Computed values

When YBiNb2O8 (space group C2) is calculated with r²SCAN, the ΔE_f is -2.87 eV/atom.

When monoclinic Hg₂SCN (space group C2/m) is calculated with r2SCAN+D4, the ΔE_f is 0.19 eV/atom.

We ran GGA-PBEsol on trigonal Zn₁₀Cu₂H (space group P3̄m1) and found that its ΔE_f is 0.04 eV/atom.

When monoclinic GaIn₂FeTe₄ (space group C2) is calculated with r2SCAN+rVV10, the ΔE_f is -0.20 eV/atom.

When Mg3Sb2 (space group P-3m1) is calculated with r2SCAN+rVV10, the ΔE_f is -0.49 eV/atom. Experimentally, it has a formation enthalpy of -68 kcal/mol.

When cubic NiGeSe (space group P2₁3) is calculated with r2SCAN+rVV10, the ΔE_f is -0.32 eV/atom.

When cubic Al₂Ru₃La₅ (space group I2₁3) is calculated with r²SCAN, the ΔE_f is -0.47 eV/atom.

We ran r²SCAN on monoclinic OsAc₄Br₄ (space group C2/c) and found that its ΔE_f is -1.43 eV/atom.